Simulation summary

[RPBE//r²SCAN+rVV10] clean TiN(100), inhibitor layer of methanethiol (bound by MeSH → CH3S* + ½ H2), 1.78 nm² periodic slab model (remark: r2SCAN+rVV10 missed its lab check on layers' densities and losses; its electronic state is in doubt): ΔE_rxn per added molecule, 0 → 0.6 nm⁻² = -0.53 eV, ΔE_rxn per added molecule, 0.6 → 1.1 nm⁻² = -0.53 eV, ΔE_rxn per added molecule, 1.1 → 2.2 nm⁻² = -0.38 eV, ΔE_rxn per added molecule, 2.2 → 2.8 nm⁻² = -0.45 eV, ΔE_rxn per added molecule, 2.8 → 3.4 nm⁻² = -0.44 eV, ΔE_rxn per added molecule, 3.4 → 3.9 nm⁻² = -0.34 eV
[rev-vdW-DF2//r²SCAN+rVV10] bare W(110) surface, inhibitor layer of (diethylamino)trimethylsilane (bound by SiMe3(NEt2) → SiC7H18N* + ½ H2), 1.48 nm² periodic slab model (remark: r2SCAN+rVV10 missed its lab check on layers' densities and losses; its electronic state is in doubt): ΔE_rxn per added molecule, 2 → 2.7 nm⁻² = 0.36 eV
[optB88-vdW on rev-vdW-DF2 geometries] β-Si3N4(0001) with surface densities of 6.0 nm⁻² for OH and 6.0 nm⁻² for NH, ordered monolayer of the silanetriol C6H8O3Si (O-H* + R-Si(OH)3 → O-Si(OH)2R* + H2O, R = phenyl) (remark: not checked against measurements; the silanes aren't cross-linked; a small difference, which magnifies errors): incremental reaction energy per added molecule (2.00 → 4.00 nm⁻², negative if exothermic) = -0.8 eV
[optB88-vdW on rev-vdW-DF2 geometries] bare m-WO3(001) surface, ordered monolayer of the carboxylic acid C13H26O2 (R-COOH → RCOO* + H*, R = dodecyl, H* on a surface anion) (remark: not checked against measurements; a small difference, which magnifies errors; at one density or more, protons moved, so the layer isn't quite the equation's product): incremental reaction energy per added molecule (1.84 → 3.69 nm⁻², negative if exothermic) = -2.9 eV
[rev-vdW-DF2//r²SCAN+rVV10] a-SiO2 with an OH site density of 4.1 sites/nm², inhibitor layer of methoxytrimethylsilane (bound by SiMe3(OMe) + H* → SiC3H9* + CH4O), 1.45 nm² periodic slab model (remark: r2SCAN+rVV10 missed its lab check on layers' densities and losses; one patch of a glass that a learned potential made; the slab has a lower form; this layer may not form): ΔE_rxn per added molecule, 0 → 0.7 nm⁻² = -0.44 eV, ΔE_rxn per added molecule, 0.7 → 1.4 nm⁻² = -0.46 eV, ΔE_rxn per added molecule, 1.4 → 2.1 nm⁻² = -0.22 eV, ΔE_rxn per added molecule, 2.1 → 2.8 nm⁻² = -0.01 eV, ΔE_rxn per added molecule, 2.8 → 3.4 nm⁻² = 0.36 eV
[optB88-vdW on rev-vdW-DF2 geometries] pristine Ru(0001), ordered monolayer of the thiol C11H25NS (R-SH → RS* + ½ H2, R = 11-aminoundecyl) (remark: not checked against measurements; a small difference, which magnifies errors): incremental reaction energy per added molecule (3.97 → 4.54 nm⁻², negative if exothermic) = -3.5 eV, incremental reaction energy per added molecule (4.54 → 5.29 nm⁻², negative if exothermic) = -2.8 eV
[optB88-vdW on rev-vdW-DF2 geometries] bare Au(111), ordered monolayer of the carboxylic acid C13H26O2 (R-COOH → RCOO* + ½ H2, R = dodecyl) (remark: not checked against measurements; without the herringbone reconstruction; a small difference, which magnifies errors): incremental reaction energy per added molecule (3.92 → 4.58 nm⁻², negative if exothermic) = -1.5 eV, incremental reaction energy per added molecule (4.58 → 5.49 nm⁻², negative if exothermic) = -1.6 eV
[r²SCAN+rVV10 on rev-vdW-DF2 geometries] TiO2(101) (anatase, clean surface), ordered monolayer of the carboxylic acid C3H6O2 (R-COOH → RCOO* + H*, R = ethyl, H* on a surface anion) (remark: not checked against measurements; a small difference, which magnifies errors): incremental reaction energy per added molecule (2.58 → 3.45 nm⁻², negative if exothermic) = -1.5 eV
[optB88-vdW on rev-vdW-DF2 geometries] bare m-HfO2(-111) surface, ordered monolayer of the carboxylic acid C3H6O2 (R-COOH → RCOO* + H*, R = ethyl, H* on a surface anion) (remark: not checked against measurements; a small difference, which magnifies errors): incremental reaction energy per added molecule (2.29 → 4.58 nm⁻², negative if exothermic) = -1.8 eV
[optB88-vdW on rev-vdW-DF2 geometries] clean Cu2O(111) surface, ordered monolayer of the carboxylic acid C7H5F9O2 (R-COOH → RCOO* + H*, R = 1H,1H,2H,2H-perfluorohexyl, H* on a surface anion) (remark: not checked against measurements; a non-stoichiometric surface may be more stable; a small difference, which magnifies errors; at one density or more, protons moved, so the layer isn't quite the equation's product; at one density or more, includes a rearrangement of the surface): incremental reaction energy per added molecule (1.61 → 2.15 nm⁻², negative if exothermic) = -1.7 eV, incremental reaction energy per added molecule (2.15 → 3.23 nm⁻², negative if exothermic) = -2.3 eV
[r²SCAN+rVV10 on rev-vdW-DF2 geometries] bare α-Al2O3(0001), ordered monolayer of the thiol C12H23F3S (R-SH → RS* + H*, R = 12,12,12-trifluorododecyl, H* on a surface anion) (remark: not checked against measurements; a small difference, which magnifies errors; at one density or more, includes a rearrangement of the surface; at one density or more, a surface atom has sunk, which raises the work function, and another form may be as low): incremental reaction energy per added molecule (3.41 → 3.83 nm⁻², negative if exothermic) = -2.2 eV
[r²SCAN+rVV10] bare Mo(110), inhibitor layer of HCOOH (bound by HCOOH → CHO2* + ½ H2), 1.54 nm² cell (remark: this method missed its lab check on layers' densities and losses; the full layer is bonded otherwise than a lone molecule): ΔE_rxn per added molecule, 6.5 → 7.2 nm⁻² = -2.11 eV, ΔE_rxn per added molecule, 7.2 → 7.8 nm⁻² = 0.31 eV
[rev-vdW-DF2] pristine Ag(111), ordered monolayer of the thiol C4H10S (R-SH → RS* + ½ H2, R = butyl) (remark: not checked against measurements; without the metal adatoms that real thiolates bind; a small difference, which magnifies errors): incremental reaction energy per added molecule (3.97 → 4.63 nm⁻², negative if exothermic) = -0.9 eV, incremental reaction energy per added molecule (4.63 → 5.56 nm⁻², negative if exothermic) = -0.7 eV
[optB88-vdW//r²SCAN+rVV10] bare Cu(111), inhibitor layer of 1-octanethiol (bound by OctSH → C8H17S* + ½ H2), 1.48 nm² cell (remark: r2SCAN+rVV10 missed its lab check on layers' densities and losses): ΔE_rxn per added molecule, 0 → 0.7 nm⁻² = -1.74 eV, ΔE_rxn per added molecule, 0.7 → 1.3 nm⁻² = -1.98 eV, ΔE_rxn per added molecule, 1.3 → 2 nm⁻² = -1.97 eV, ΔE_rxn per added molecule, 2 → 2.7 nm⁻² = -1.61 eV, ΔE_rxn per added molecule, 2.7 → 3.4 nm⁻² = -1.86 eV, ΔE_rxn per added molecule, 3.4 → 4 nm⁻² = -2.25 eV
[r²SCAN+rVV10 on rev-vdW-DF2 geometries] bare monoclinic ZrO2(-111), ordered monolayer of the sulfonic acid C18H38O3S (R-SO3H → RSO3* + H*, R = octadecyl, H* on a surface anion) (remark: not checked against measurements; a small difference, which magnifies errors): incremental reaction energy per added molecule (2.25 → 4.51 nm⁻², negative if exothermic) = -3.2 eV
[optB88-vdW//r²SCAN+rVV10] bare Co(0001) surface, inhibitor layer of butylphosphonic acid (bound by BuPO3H2 → PC4H10O3* + ½ H2), 1.47 nm² periodic slab model (remark: r2SCAN+rVV10 missed its lab check on layers' densities and losses): ΔE_rxn per added molecule, 0 → 0.7 nm⁻² = -1.49 eV, ΔE_rxn per added molecule, 0.7 → 1.4 nm⁻² = -2.25 eV, ΔE_rxn per added molecule, 1.4 → 2 nm⁻² = -2.63 eV, ΔE_rxn per added molecule, 2 → 2.7 nm⁻² = -2.10 eV, ΔE_rxn per added molecule, 2.7 → 3.4 nm⁻² = -1.72 eV, ΔE_rxn per added molecule, 3.4 → 4.1 nm⁻² = -1.86 eV